amorphous In-Zn-O with In:Zn = 1:5, Zn atom (bonded to 4 O; 2.61 Å from the defect) at an O vacancy holding two H (charge 0; as two H on metals; the missing O was bonded to 2 In and 2 Zn; nearest metals Zn at 2.1 Å, Zn at 2.1 Å, In at 2.2 Å, In at 2.8 Å and Zn at 3.2 Å) | HSE06 on r2SCAN geometries (remark: such values missed their lab check; a learned potential made the glass) | zinc-67 quadrupolar coupling C_Q: 26.6 MHz
amorphous Ga-Zn-O with Ga:Zn = 1:1, Zn atom (bonded to 4 O at 1.88 to 2.01 Å), defect-free quenched configuration #3 | r2SCAN with semicore states (remark: such values missed their lab check; a learned potential made the glass) | zinc-67 quadrupolar coupling C_Q: -18.3 MHz
amorphous Ga-Zn-O with Ga:Zn = 1:2, Zn atom (bonded to 4 O at 1.86 to 2.03 Å), defect-free quenched configuration #4 | LAK on r2SCAN geometries (remark: such values missed their lab check; a learned potential made the glass; the sign means little, as η is near 1) | zinc-67 quadrupolar coupling C_Q: 30.6 MHz
amorphous Ga-Zn-O with Ga:Zn = 1:5, Zn atom (bonded to 4 O; 3.18 Å from the defect) at an O vacancy holding one H (charge +1; as H on metal; the missing O was bonded to 2 Ga and 1 Zn; nearest metals Ga at 1.9 Å, Ga at 2.0 Å, Zn at 2.6 Å, Zn at 3.0 Å and Zn at 3.4 Å) | DFT (r2SCAN) (remark: such values missed their lab check; a learned potential made the glass) | zinc-67 quadrupolar coupling C_Q: -11.2 MHz | EFG asymmetry parameter η: 0.75
amorphous In-Zn-O with In:Zn = 1:2, Zn atom (bonded to 4 O; 3.67 Å from the defect) at an O vacancy holding one H (charge +1; as H on metal; the missing O was bonded to 1 In and 3 Zn; nearest metals Zn at 1.7 Å, Zn at 2.0 Å, Zn at 2.3 Å, In at 2.8 Å and In at 3.1 Å) | DFT (r2SCAN) (remark: such values missed their lab check; a learned potential made the glass; includes a lasting rearrangement of the glass) | zinc-67 quadrupolar coupling C_Q: -13.5 MHz | EFG asymmetry parameter η: 0.52